Computed values

1. reaction HCOOH* → HCO* + OH* on Ir(111) precovered with 1.9 (MeCp) per nm², 1.61 nm² cell: r²SCAN+rVV10//rev-vdW-DF2 (remark: the same calculation in rev-vdW-DF2 missed its lab check on clean surfaces' barriers; any barrier to entering the layer is left out) energy of the transition state relative to the gas-phase reactant -0.59 eV
2. CH3CH2I(a) → CH3CHI(a) + H(a) on the Rh(111) surface with a preadsorbed chlorine density of 6.0 atoms/nm², 1.01 nm² cell: RPBE//rev-vdW-DF2 (remark: any barrier to entering the layer is left out) energy of the transition state relative to the gas-phase reactant 1.50 eV